Simulation summary

Q: What does OFR2 give for orthorhombic TaW<sub>2</sub>C<sub>2</sub> (space group Immm)?
A: The N(E) within ~0.2 eV of E<sub>F</sub> is 0.347 states/eV per atom.

Q: What does HISS give for hexagonal Mg<sub>3</sub>In (space group P6<sub>3</sub>/mmc) (at the lattice parameters of Ti<sub>3</sub>In)?
A: The N(E) within ~0.2 eV of E<sub>F</sub> is 0.343 states/eV per atom.

Task: estimate the hybrid DFT (HSE06) result for orthorhombic LaAuZn<sub>2</sub>Si (space group Imm2) (at the lattice parameters of LaAuZn<sub>2</sub>Ge).
Answer: N(E) within ~0.2 eV of E<sub>F</sub> 0.307 states/eV per atom

Q: What does WC give for tetragonal HfAgPtZn (space group I-4m2)?
A: The N(E) within ~0.2 eV of E<sub>F</sub> is 0.536 states/eV per atom and the average electron speed at the Fermi level is 5.138 10⁵ m/s.

Task: estimate the DFT-LDA result for cubic HfNbCr<sub>4</sub> (space group F-43m) (+3% equibiaxial strain in (110), other strain components zero).
Answer: N(E) within ~0.2 eV of E<sub>F</sub> 0.722 states/eV per atom

Task: estimate the hybrid DFT (HSE06) result for rock-salt ScSe (space group Fm-3m) (+0.75% biaxial strain in the (110) plane).
Answer: N(E) within ~0.2 eV of E<sub>F</sub> 0.485 states/eV per atom, average electron speed at the Fermi level 8.261 10⁵ m/s, strain energy per atom 1.207 meV per atom and mean in-plane stress σ<sub>∥</sub> (positive = tensile) 1.149 GPa

Q: What does PBEsol+D3 give for Cu3AsS4 (space group P-43m) (+1.6% biaxial strain in the (001) plane)?
A: The N(E) within ~0.2 eV of E<sub>F</sub> is 0.296 states/eV per atom, the strain energy per atom is 2.262 meV per atom and the mean in-plane stress σ<sub>∥</sub> (positive = tensile) is 1.313 GPa.

Q: What does r²SCAN+SOC give for tetragonal LiZn<sub>2</sub>GaPb (space group I-4m2)?
A: The N(E) within ~0.2 eV of E<sub>F</sub> is 0.308 states/eV per atom.

Task: estimate the r²SCAN-L result for rhombohedral SrNiCuGa (space group R3m).
Answer: N(E) within ~0.2 eV of E<sub>F</sub> 0.538 states/eV per atom and average electron speed at the Fermi level 5.550 10⁵ m/s

Q: What does WC give for Co2C (space group Pnnm)?
A: The N(E) within ~0.2 eV of E<sub>F</sub> is 0.952 states/eV per atom.

Task: estimate the vdW-DF-cx result for trigonal Ga<sub>2</sub>AlN<sub>2</sub>Sb (space group P3m1).
Answer: N(E) within ~0.2 eV of E<sub>F</sub> 0.205 states/eV per atom

Q: What does LDA (VWN) give for tetragonal RuNiIr (space group I4mm) (at the lattice parameters of RuNiCu)?
A: The N(E) within ~0.2 eV of E<sub>F</sub> is 1.258 states/eV per atom and the average electron speed at the Fermi level is 3.909 10⁵ m/s.

Task: estimate the DFT (PBEsol) result for monoclinic Ti<sub>2</sub>MoSi<sub>2</sub> (space group C2/m) (at the lattice parameters of Ti<sub>2</sub>MoAl<sub>2</sub>).
Answer: N(E) within ~0.2 eV of E<sub>F</sub> 0.997 states/eV per atom, Drude plasma energy ħω_p averaged over directions 3.728 eV and directionally averaged resistivity–mean free path product 11.44 10⁻¹⁶ Ω m²

Q: What does r²SCAN-L give for orthorhombic Ca<sub>2</sub>PdNiZn (space group Imm2) (pressure: 20 GPa)?
A: The N(E) within ~0.2 eV of E<sub>F</sub> is 0.439 states/eV per atom.

Task: estimate the hybrid DFT (HSE06) result for orthorhombic ordered W<sub>0.375</sub>Mo<sub>0.625</sub> (space group Fmmm).
Answer: N(E) within ~0.2 eV of E<sub>F</sub> 0.444 states/eV per atom

Task: estimate the DFT (PBEsol) result for cubic TiTaNbIr (space group F-43m).
Answer: N(E) within ~0.2 eV of E<sub>F</sub> 0.737 states/eV per atom, average electron speed at the Fermi level 3.722 10⁵ m/s, arithmetic mean of the Voigt and Reuss shear moduli 96.22 GPa, Hill-averaged Young's modulus 253.1 GPa, elastic constant C<sub>11</sub> 378.8 GPa and elastic constant C<sub>12</sub> 152.5 GPa